{"formula": "AgGaO2", "sg": "R3m", "xc": "r²SCAN", "2p-projected electron count per O site in the occupied bands": 5.0, "oxygen 2p band centre (filled states only, valence band top at zero) [eV]": -2.86}
{"formula": "Ba2In4Ga3Ge", "sg": "P-4m2", "xc": "r²SCAN", "volume-specific absorption cross-section σ_abs/V of a small sphere in H₂O (400–700 nm) [μm²/μm³]": 13, "volume-specific absorption cross-section σ_abs/V of a small sphere in H₂O (700–1350 nm) [μm²/μm³]": 4.4}
{"formula": "YMgCu2Ga2", "sg": "P-3m1", "xc": "r²SCAN", "incompressibility [GPa]": 89}
{"formula": "CaMg2Zn2Sn2", "sg": "R-3m", "xc": "r²SCAN", "principal component of the electric field gradient at the calcium site [×10²¹ V/m²]": -0.12, "EFG asymmetry (Ca)": 0.00, "size of the Ca NMR quadrupolar coupling CQ [MHz]": 0.123, "maximum calcium nuclear quadrupole resonance (NQR) frequency [MHz]": 0.026, "principal component of the electric field gradient at the magnesium site [×10²¹ V/m²]": 0.12, "EFG asymmetry (Mg)": 0.00}
{"formula": "RbMn3AlO8", "sg": "Cm", "xc": "r2SCAN+U", "electron effective mass me* along the b direction [mₑ]": 5.5, "electron effective mass me* along the a direction [mₑ]": 14}
{"formula": "TaNb3C2As2", "sg": "P3m1", "xc": "r²SCAN", "ε2 at 3 eV excluding the intraband (Drude) term": 15, "ε2 at 5 eV excluding the intraband (Drude) term": 11}
{"formula": "Cu2CoSn3S8", "sg": "R-3m", "xc": "r²SCAN", "average volume of copper atoms by Bader partitioning [Å3]": 14.6, "average volume of cobalt atoms by Bader partitioning [Å3]": 10.5, "average volume of tin atoms by Bader partitioning [Å3]": 14.6, "average volume of sulfur atoms by Bader partitioning [Å3]": 23.5}
{"formula": "Sr2CaSiO", "sg": "P4/mmm", "xc": "r²SCAN", "spectral reflectance R(λ) at 450 nm [%]": 36, "spectral reflectance R(λ) at 550 nm [%]": 35, "spectral reflectance R(λ) at 633 nm [%]": 34, "spectral reflectance R(λ) at 650 nm [%]": 34}
{"formula": "La6P5Se", "sg": "C2/m", "xc": "r2SCAN+rVV10", "C46 [GPa]": 20.2}
{"formula": "C12H12N4O7", "sg": "P2_1", "xc": "r2SCAN+rVV10 shifted to the HSE06 gap", "long-wavelength index of refraction": 1.84, "electronic dielectric constant": 3.39, "refractive index at 589 nm": 1.95, "optical anisotropy Δn in the long-wavelength limit": 0.307, "birefringence value (Δn) at λ = 589 nm": 0.390, "Abbe number": 7.4}
{"formula": "C16H12N2", "sg": "P2_1/c", "xc": "r2SCAN+rVV10 shifted to the HSE06 gap", "long-wavelength index of refraction": 2.05, "electronic dielectric constant": 4.20, "refractive index at 589 nm": 2.24, "optical anisotropy Δn in the long-wavelength limit": 0.801, "birefringence value (Δn) at λ = 589 nm": 1.095, "optical absorption edge at 1 μm⁻¹ (direct transitions only) [eV]": 2.95}
{"formula": "C12H17PS", "sg": "P1", "xc": "r2SCAN+rVV10", "formation energy [eV atom⁻¹]": -0.11}